DFT results

| formula | space group | system | method | remark | result |
|---|---|---|---|---|---|
| Sn/ZrN(100) (single adatom, bare surface) | - | - | transition-state theory on RPBE with r2SCAN+rVV10's prefactor | the same calculation in r2SCAN+rVV10 missed its lab check on barriers; the program warned about an electronic state | hop frequency per pathway in the easiest direction at 25 °C 5.2e-08 s⁻¹; hop frequency per pathway in the easiest direction at 100 °C 0.00051 s⁻¹; hop frequency per pathway in the easiest direction at 250 °C 18 s⁻¹; hop frequency per pathway in the easiest direction at 400 °C 6100 s⁻¹ |
| coherently strained Al0.25Ga0.75N on GaN(0001) | - | Ga atom (bonded to 1 H at 1.68 Å and 3 N at 1.91 to 1.93 Å; bonded to the added H; 0.9 Å into the GaN from the interface at the Ga face (0001) of GaN) at an N vacancy with added H (charge 0; 0.9 Å into the GaN from the interface at the Ga face (0001) of GaN) in a stack | PBEsol ΔSCF on HSE06 geometries | atoms' shifts narrowly missed their lab check; one small model of the interface; the alloy is an ordered stand-in | EB(Ga 2p) − ⟨EB⟩(Ga 2p inside defect-free GaN) 0.33 eV; initial-state part of ΔEB(Ga 2p) w.r.t. the mean EB of interior sites in GaN with the defect absent 0.55 eV; Ga 2p final-state shift vs. the average peak position in the interior of the pristine GaN -0.22 eV |
| Zr-doped anatase TiO2 (I41/amd) with 6.25% of the Ti sites substituted (1.8×10²¹ cm⁻³) | - | periodic array of neutral dopants, at the undoped r2SCAN lattice, no spin-orbit coupling | TASK on r2SCAN geometries | the same calculation in HSE06 missed its lab check | calculated Eg(doped) − Eg(undoped), taken between host-like band edges 0.058 eV |
| an O vacancy near the interface of amorphous Al2O3 on ZnO(11-20) | - | 4.2 Å into the amorphous Al2O3 from interface 1, at a site bonded to 3 Al | HSE06 | one site in one model; this method missed its lab check | isotropic HFCC (27Al) of the atom with the largest spin population, charge state +1 527.8 MHz |
| GaN(10-10), with one OH on each top Ga and one H on each top N, after adsorbing 8.1 HF per nm² | - | removal of one surface atom as NH3(g), 0.99 nm² cell | rev-vdW-DF2//r2SCAN+rVV10 | not checked against measurements; a rebuilt layer, which a real surface needn't reach; an upper bound | E_removal (easiest site found, any ligands from the surface) 1.48 eV |
| a-In–Ga–Zn–O with cation ratio In:Ga:Zn = 2:3:1 | - | O atom (neighbours Ga at 1.83 Å (which has 4 O), Ga at 1.91 Å (5 O), Zn at 1.91 Å (4 O); 1.79 Å from the defect) at an O vacancy (charge +2; the missing O was bonded to 1 In, 1 Ga and 1 Zn; nearest metals Zn at 1.7 Å, Ga at 1.9 Å, In at 2.3 Å, Ga at 3.5 Å and Ga at 3.8 Å) | HSE06 ΔSCF on r2SCAN geometries | not checked against measurements; a learned potential made the glass; without the cell's charged background, about 0.2 eV higher per unit of positive charge | O 1s chemical shift in binding energy, referenced to the average of all O sites in the defect-free film 0.54 eV |
| the reaction HCO* → CO* + H* on Al-terminated Ni2Al3(10-11) | - | - | harmonic transition-state theory on rev-vdW-DF2 | this method missed its lab check on barriers; a much lower path may exist | log10(k1/s⁻¹), forward step, T = 200 °C -2.5; log10(k1/s⁻¹), forward step, T = 300 °C 0.5; log10(k1/s⁻¹), forward step, T = 400 °C 2.7; log10 kb (s⁻¹ per site, unit coverages) at 300 °C 7.8 |
| N on O's site near the interface of amorphous Al2O3 on bixbyite In2O3(001) | - | 7.2 Å into the bixbyite In2O3 from interface 1 | r²SCAN | one site in one model; a metastable level in HSE06; the defect moves or rebonds away from this site; includes a wider rearrangement of the stack; an unsure charge correction; the same calculation in HSE06 missed its lab check | (+4/+3) charge-transition level measured from the valence-band top of bixbyite In2O3 0.78 eV |
| barium titanium oxide (BaTiO3) | P4mm, tetragonal | tetragonal perovskite structure, in shear on (010) along [101], other stresses relaxed | GGA-PBEsol | in r2SCAN the structure is unstable, or nearly so, even before it's strained | true shear stress at a shear strain of 1.4% 1.24 GPa |
| (111) face of bare iridium | - | ordered monolayer of the phosphonic acid C6H6F9O3P (R-PO(OH)2 → RPO3H* + ½ H2, R = 1H,1H,2H,2H-perfluorohexyl), 2.62 molecules per nm², 1 per cell | rev-vdW-DF2 | not checked against measurements | work function of the surface without the monolayer 5.79 eV |
| indium monophosphide (InP) | - | Mg–Si defect pair (Mg_{In}–Si_{In}), charge 0, Cs symmetry, local vibrational mode: the 5th highest of 12 found about its light atoms | r²SCAN | further local modes may be missing; may lie within the host's longitudinal optical band | wave number within the harmonic approximation 357 1/cm; harmonic frequency with ²⁶Mg replacing ²⁴Mg at the defect's Mg site 353 1/cm |
| silicon substituted for carbon near the interface of SiO2 with the (1-100) face of 4H-SiC | - | 5.6 Å into the 4H-SiC from interface 2, at a site bonded to 4 Si, Fermi level at the VBM of 4H-SiC, against Si and graphite | HSE06 | one site in one model; not checked against measurements | formation energy (q = +2) 4.08 eV; formation energy (q = +1) 3.89 eV; formation energy (q = 0) 4.23 eV |